Calculated properties

Task: estimate the r²SCAN+rVV10 result for RbAg₂IrBr₈ (P1̄).
Answer: net spin moment 0.03 μ_B/atom

Q: What does r²SCAN give for YMn₃Ge₂ (C2/m)?
A: The mean atomic volume is 17.4 Å³ per atom.